Simulation summary

1. the gas-phase reaction TaMe5 + HF → TaMe4F + CH4: transition-state theory on ωB97M(2)//PBE0-D3(BJ) (remark: not checked against measurements; the reactants first form a complex; the barrier from the reactants' complex may be much higher) log10(k_obs/s⁻¹) under pseudo-first-order conditions, 100 Pa co-reactant, 200 °C 3.0, log10(k_obs/s⁻¹) under pseudo-first-order conditions, 100 Pa co-reactant, 300 °C 2.9, log10(k_obs/s⁻¹) under pseudo-first-order conditions, 100 Pa co-reactant, 400 °C 2.8
2. gas-phase reaction AlMeCl2 + H2O → AlCl2(OH) + CH4: transition-state theory on ωB97M(2)//PBE0-D3(BJ) (remark: not checked against measurements; the reactants first form a complex; the barrier from the reactants' complex may be much higher) log10(k_obs/s⁻¹) under pseudo-first-order conditions, 100 Pa co-reactant, 200 °C 2.3, log10(k_obs/s⁻¹) under pseudo-first-order conditions, 100 Pa co-reactant, 300 °C 2.3, log10(k_obs/s⁻¹) under pseudo-first-order conditions, 100 Pa co-reactant, 400 °C 2.3
3. gas-phase reaction MoOBr4 + NH3 → MoOBr3(NH2) + HBr: transition-state theory on r2SCAN-D4//ωB97M-V (remark: not checked against measurements; the saddle lies below the separated products; the program warned about an electronic state; the barrier from the reactants' complex may be much higher) log10(k_obs/s⁻¹) under pseudo-first-order conditions, 100 Pa co-reactant, 200 °C -0.8, log10(k_obs/s⁻¹) under pseudo-first-order conditions, 100 Pa co-reactant, 300 °C -0.3, log10(k_obs/s⁻¹) under pseudo-first-order conditions, 100 Pa co-reactant, 400 °C 0.1